Crystal; Symmetry; System; Method; Remark; Result
LaPd4Al3; R-3m; -; optB88-vdW; -; formation energy -0.87 eV/atom
Pt3Se4Te2; P3m1; +0.8% uniaxial strain along [11-20]; HSEsol; -; calculated energy band gap 0.00 eV
hexagonal intermetallic TaNi6Cu; P-6m2; -; r2SCAN+rVV10; -; average DOS within approximately ±0.2 eV of the Fermi level 0.939 states/eV per atom
ZrScRu2Co4C2; I4/mmm; -; r2SCAN+rVV10; -; formation energy -0.24 eV/atom
monoclinic lead metaniobate; C2/m; under biaxial strain of +1.5% in the (001) plane; PBEsol; -; "energy relative to the unstrained structure 3.924 meV per atom; average in-plane stress (σxx + σyy)/2 (tensile > 0) 2.832 GPa"
tetragonal intermetallic LaPd4In2; I4/mmm; -; r2SCAN; -; "300 K lattice-scattering resistivity in the basal plane 15.21 uOhm cm; c-axis ρe-ph at room temperature 16.95 uOhm cm; λe-ph 0.381; electronic mean free path at room temperature 9.079 nm"
hexagonal intermetallic TaMoRu3Pt3; P-6m2; -; OFR2; -; average DOS within approximately ±0.2 eV of the Fermi level 0.589 states/eV per atom
rhombohedral intermetallic WNbMo3; R3m; -; rev-vdW-DF2; doubtful: it includes the strain energy of another functional's geometry; formation energy -0.08 eV/atom
hexagonal Ga3NP2; P6_3mc; -; PBEsol+D3(BJ); doubtful: it includes the strain energy of another functional's geometry; formation energy -0.20 eV/atom
trigonal intermetallic Li2BaCaBi2; P-3m1; -; PBEsol; -; "second-order elastic constant C44 27.77 GPa; Poisson's ratio (Hill) 0.182; aggregate compressional wave velocity VP 3.393 km/s; S-wave velocity of the polycrystalline material 2.115 km/s; Debye temperature from elastic constants 227.5 K"
orthorhombic MgCd2SSe2; Immm; -; LAK; -; reciprocal of the direction-averaged inverse hole effective mass 0.539 m_e
tetragonal calcium diazenide; I4/mmm; -; r2SCAN+rVV10; -; "average DOS within approximately ±0.2 eV of the Fermi level 0.430 states/eV per atom; mean Fermi velocity ⟨vF⟩ 5.631 10⁵ m/s"
trigonal PbZrP2O8; P-3m1; -; PBEsol; -; "Hill shear modulus 34.32 GPa; E_VRH 89.95 GPa; second-order elastic constant C11 157.3 GPa; second-order elastic constant C12 95.95 GPa; second-order elastic constant C13 39.33 GPa"
Rb2TlPO4; Imm2; -; r2SCAN+D3(BJ)-ATM; -; formation energy -2.15 eV/atom
tetragonal yttrium scandium indium nitride (YScInN3); I4mm; -; HLE17; doubtful; electron effective mass m* 0.41 m_e
orthorhombic InGaPAs; P222_1; -; PET-OMAD-S (machine-learned potential); without LO-TO splitting; ω_max(Γ) 317 cm⁻¹